Computed values

r²SCAN+rVV10 run on half-Heusler YPtSb(110)/B1 NaI(100) junction finished: work of separation W_sep = 0.521 J m⁻², closest atomic contact across the interface = 3.01 Å, potential step due to the interface dipole = 1.24 eV
r²SCAN+rVV10 run on orthorhombic IrGe(101)/orthorhombic ScSi(010) junction finished: work of separation W_sep = 2.95 J m⁻², closest atomic contact across the interface = 2.31 Å, work function of the film minus that of the substrate = 2.35 eV
r²SCAN+rVV10 run on NiAs-type RhTe(10-11)/tetragonal MgF2(110) junction (remark: this method failed a lab check: work of separation) finished: work of separation W_sep = 0.538 J m⁻²
r²SCAN+rVV10 run on cubic La2O3(110)/orthorhombic InI(001) junction finished: work of separation W_sep = 0.739 J m⁻², closest atomic contact across the interface = 2.14 Å, potential step due to the interface dipole = -2.12 eV